* a-SiO2 with an OH site density of 4.1 sites/nm², bis(ethylbenzene)molybdenum adsorbed on a full inhibitor layer of acetic acid (bound by AcOH + OH* → C2H3O2* + H2O; 3.4 per nm²), supercell area 1.45 nm², p_gas = 10 Pa: transition-state theory on rev-vdW-DF2//r²SCAN+rVV10 (remark: not checked against measurements; one patch of a glass that a learned potential made; the slab has a lower form; with estimated vibrations) base-10 logarithm of the equilibrium fractional coverage of the intact adsorbate at 250 °C, without reactions -10.0
* bare W(110) slab, tricarbonyl(cycloheptatriene)molybdenum adsorbed on a full inhibitor layer of aniline (bound by aniline → C6H6N* + ½ H2; 2.0 per nm²), less one molecule per cell,, supercell area 1.48 nm², p_gas = 10 Pa: transition-state theory on r²SCAN+rVV10 (remark: not checked against measurements; the adsorbed molecule has taken so much charge that it has all but reacted; with estimated vibrations) base-10 logarithm of the equilibrium fractional coverage of the intact adsorbate at 250 °C, without reactions 0.0
* a-Al2O3 with an OH site density of 7.2 sites/nm², MoO2Br2 adsorbed on a full inhibitor layer of aniline (bound by aniline + OH* → C6H6N* + H2O; 4.5 per nm²), less one molecule per cell,, supercell area 1.11 nm², p_gas = 10 Pa: transition-state theory on r²SCAN+rVV10 (remark: not checked against measurements; one patch of a glass that a learned potential made; the slab has a lower form; with estimated vibrations) base-10 logarithm of the equilibrium fractional coverage of the intact adsorbate at 400 °C, without reactions -8.4
* Si(100)-(2×1), with one H on each dimer atom, (1-ethyl-1,4-cyclohexadiene)(ethylbenzene)ruthenium adsorbed, 1.18 nm² cell, gas at 10 Pa: transition-state theory on optB88-vdW//r²SCAN+rVV10 (remark: not checked against measurements) base-10 logarithm of the equilibrium fractional coverage of the intact adsorbate at 250 °C, without reactions -6.9
* amorphous Si3N4 with 4.3 NH2 and 4.3 NH per nm², (cyclopentadienyl)tris(dimethylamido)hafnium adsorbed on a full inhibitor layer of trichloro(propyl)silane (bound by Si(nPr)Cl3 + H* → SiC3H7Cl2* + HCl; 2.6 per nm²), 1.16 nm² cell, gas at 10 Pa: transition-state theory on optB88-vdW//r²SCAN+rVV10 (remark: not checked against measurements; one patch of a glass that a learned potential made; the slab has a lower form; with estimated vibrations) base-10 logarithm of the equilibrium fractional coverage of the intact adsorbate at 250 °C, without reactions -5.7
* bare Ru(0001), tetrakis(dimethylamido)molybdenum adsorbed, 1.01 nm² cell, gas at 10 Pa: transition-state theory on rev-vdW-DF2//r²SCAN+rVV10 (remark: this method missed its lab check on desorption; crowded by its periodic images) base-10 logarithm of the equilibrium fractional coverage of the intact adsorbate at 250 °C, without reactions 0.0
* hydroxylated monoclinic ZrO2(-111), with 4.5 bridging OH per nm², carrying the product of O-H* + RuCp2 → O-Ru(C5H5)* + CpH, H2 adsorbed, supercell area 1.33 nm², p_gas = 10 Pa: transition-state theory on rev-vdW-DF2//r²SCAN+rVV10 (remark: not checked against measurements; the precursor's own reaction is doubtful) base-10 logarithm of the equilibrium fractional coverage of the intact adsorbate at 250 °C, without reactions -8.8
* a-HfO2 with an OH site density of 6.7 sites/nm², bis(cyclopentadienyl)dimethylhafnium adsorbed on a full inhibitor layer of acetic acid (bound by AcOH + OH* → C2H3O2* + H2O; 6.7 per nm²), less one molecule per cell,, supercell area 1.19 nm², p_gas = 10 Pa: transition-state theory on HSE06-D3(BJ)//r²SCAN+rVV10 (remark: not checked against measurements; one patch of a glass that a learned potential made; with estimated vibrations) base-10 logarithm of the equilibrium fractional coverage of the intact adsorbate at 250 °C, without reactions -7.4
* bare Cu(111) slab, HfI4 adsorbed on a full inhibitor layer of pyridine (bound by pyridine → C5H4N* + ½ H2; 4.7 per nm²), less one molecule per cell,, supercell area 1.48 nm², p_gas = 10 Pa: transition-state theory on r²SCAN+rVV10 (remark: not checked against measurements; the inhibitors move aside, over an unknown barrier; with estimated vibrations) base-10 logarithm of the equilibrium fractional coverage of the intact adsorbate at 250 °C, without reactions 0.0
* clean (100) surface of TiN, bis(ethylbenzene)molybdenum adsorbed on a full inhibitor layer of 3-hexyne (bound by hexyne → C6H9* + ½ H2; 2.8 per nm²), supercell area 1.78 nm², p_gas = 10 Pa: transition-state theory on optB88-vdW//r²SCAN+rVV10 (remark: not checked against measurements; a structure isn't fully relaxed; its electronic state is in doubt; with estimated vibrations) base-10 logarithm of the equilibrium fractional coverage of the intact adsorbate at 250 °C, without reactions -5.5